a bilayer of GaSe-type Ga2SSe (Se-Ga-Ga-S from the bottom) on GaS midway between AbbA BccB and AbbA CaaC stacking, sites lettered from the bottom, anions in capitals, strained to a common lattice / r2SCAN+rVV10 (remark: not checked against measurements) / total energy minus that of the AbbA BccB stacking sequence 11.48 meV per unit cell / interlayer distance between facing atomic planes 3.384 Å / potential step ΔV (upper minus lower vacuum) -213.8 mV
rutile GeO2 (space group P42/mnm), F on O's site next to N on O's site, charge +1, spin 1/2, about C2v symmetry, nucleus: F with 3 Ge at 2.01 to 2.07 Å, part of the defect, 2.46 Å from the atom with the most spin / HSE06 / Voronoi atomic spin population ρ -0.002 electrons / Np↑ − Np↓ in the atom's PAW sphere -0.002 electrons
amorphous indium gallium zinc oxide with an atomic ratio of In:Ga:Zn = 1:2:1, In atom (bonded to 5 O; 3.98 Å from the defect) at an O vacancy with one H 3.9 Å away (charge -1; as H on metal; the missing O was bonded to 2 Ga and 1 Zn; the metals nearest to the vacant site are Ga at 1.3 Å, Ga at 2.1 Å, In at 2.1 Å, Ga at 3.3 Å and Ga at 3.4 Å) / r2SCAN (remark: such values missed their lab check, which had only other elements; a learned potential made the glass; metals trap two of the electrons, and in HSE06 such forms are almost never as stable as charge +1; the sign means little, as η is near 1) / ¹¹⁵In NQCC (C_Q) -75 MHz / EFG tensor asymmetry 1
Ir(hfac)(CO)2 adsorbed on Ir(111) precovered with 4.3 C2H5 per nm², 1.61 nm² cell, hfac: hexafluoroacetylacetonate / rev-vdW-DF2 (remark: this method missed its lab check on clean surfaces) / E_ads (negative if bound) -1.77 eV / change in adsorption energy relative to the clean surface (positive = weaker binding) 1.08 eV
c-boron nitride, O atom occupying a N lattice site complexed with a C atom occupying a N lattice site, charge +1, spin 1/2, about C1 symmetry, nucleus: C with 4 B at 1.53 to 1.72 Å, part of the defect and with the most spin / DD-PBE0 on HSE06 geometries / isotropic ¹³C hyperfine coupling constant 10.2 MHz / dipolar ¹³C hyperfine coupling constant T (A∥ = a_iso + 2T) 41.4 MHz / Voronoi atomic spin population ρ 0.351 electrons
hexagonal lanthanum oxide, Ge atom occupying a La lattice site, total magnetic moment 1 μB for q = 0 and 0 μB for q = -1, metastable configuration at q = -1 / HISS (remark: one charge is never the lowest (negative U); one vibration describes it poorly; the host also self-traps holes; such barriers missed their lab check, and real ones can be far lower) / classical hole capture barrier at charge -1 from the configuration coordinate diagram 0.86 eV / Marcus activation energy for hole capture by the defect in charge state -1 0.32 eV
monoclinic zirconia (space group P2_1/c), Cl atom occupying an O lattice site complexed with an Al atom occupying a Zr lattice site, charge -1, spin 1/2, on the O site with 3 Zr at a mean 2.09 Å, about C1 symmetry, nucleus: Zr with 6 O at 2.11 to 2.29 Å and 1 Cl at 2.52 Å, with the most spin / DD-PBE0 on HSE06 geometries (remark: hardly checked against measurements for such a metal; much of the isotropic part may be the PAW potential's error; the isotropic part is numerically unsure by about 3 MHz; the orbital term is left out, and may be large; the isotropic part lacks core polarization) / ⁹¹Zr isotropic hyperfine coupling constant 58.6 MHz
HI on the (111) face of rhodium precovered by N,N′-dimethylacetamidinate at 2.5 per nm², 1.57 nm² cell, Me-amd: N,N'-dimethylacetamidinate / r2SCAN+rVV10//rev-vdW-DF2 (remark: the same calculation in rev-vdW-DF2 missed its lab check on clean surfaces; an adsorbed state may be short-lived; the slab's lower magnetic state isn't used; the clean surface's cell may differ in width) / change in adsorption energy relative to the clean surface (positive = weaker binding) -0.02 eV